hybrid DFT (HSE06) predicts that a neutral Hg-on-Cd antisite (site 2 of 2) in Cd2HgZn3S6 [Pm] (24-atom cell) has a theoretical widest gap near the Fermi level of 1.840 eV and a theoretical gap between filled and empty levels of 1.840 eV. DFT (PBEsol) predicts that the (100) surface of UVC2 [Pnma] (8.3 Å film) has a surface energy of 3.5 J/m2. DFT (r2SCAN) predicts that scandium incorporated on the calcium sublattice in orthorhombic calcium titanium trioxide [Pnma] (1/8 substitution) (remark: doubtful: the moment doesn't fit the electron count, so bands are partly filled on this k-mesh) has a net spin moment of the cell of 0.689 μB and a largest spin moment on one atom of 0.082 μB. DFT (LDA) gives monoclinic Sc3BiS6 [P21/m] a volume of 20 Å³/atom. PET-OMAD-S (machine-learned potential) gives a neutral B interstitial in ScHf6N8 [Fm-3m] (60-atom cell, from the pure elements) a formation energy of 0.8 eV. DFT (PBEsol) predicts that Mn substituting for Ti in B2 TiRu [Pm-3m] (6.25% Mn) has a density of states within about 0.4 eV of the Fermi level of 0.363 states/eV per atom, a spin polarisation near the Fermi level of 23.41 %, a net spin moment of the cell of 3.845 μB and a largest spin moment on one atom of 3.416 μB. DFT (r2SCAN) predicts that monoclinic TiAgIn [C2/m] has a lattice constant a of 15.23 Å, a lattice constant b of 2.979 Å, a lattice constant c of 5.218 Å, a density of 7.987 g/cm³, a mean distance to the nearest neighbour of 2.847 Å and a β of the conventional cell of 108.2 °. DFT (PBEsol) predicts that an orthorhombic RhSn4(110) slab [Ccce] (d_slab = 8.3 Å) has a density of states within about 0.2 eV of the Fermi level of 0.518 states/eV per atom. DFT (PBEsol) gives monoclinic La2CuSn4 [Pm] (remark: doubtful: a label or description may not fit the structure that was computed) a lattice constant c of 9.319 Å. DFT (r2SCAN) predicts that gold incorporated on the copper sublattice (next to 2 Al, 6 Cu, 2 Nb and 2 Ta) in tetragonal TaNbCu3Al3 [P4mm] (1/12 substitution) has a density of states within about 0.4 eV of the Fermi level of 0.511 states/eV per atom. MACE-MPA-0 (machine-learned potential) gives hexagonal Ti6Bi2P [P-62m] a bulk modulus of 113 GPa. DFT (r2SCAN) predicts that the (001) surface of Ag2Zn8Ga [C2/m] (12.7 Å film) has a surface energy of 0.9 J/m2. mBEEF gives titanium incorporated on the silicon sublattice in hexagonal tungsten silicide (1/18 substitution) (remark: doubtful: it includes the strain energy of another functional's geometry) a substitution energy of 0.1 eV. hybrid DFT (HSE06) predicts that Sc2Zr2O7 [C2/m] has a formation energy of -3.6 eV/atom. hybrid DFT (HSE06) gives trigonal InSnSb [P3m1] a density of states within about 0.2 eV of the Fermi level of 0.340 states/eV per atom and a mean Fermi velocity of 9.419 10⁵ m/s. DFT (LDA) gives the (010) surface of PtCu2Al [C2/m] (8.3 Å film) (remark: doubtful: it includes the strain energy of another functional's geometry) a surface energy of 2.4 J/m2.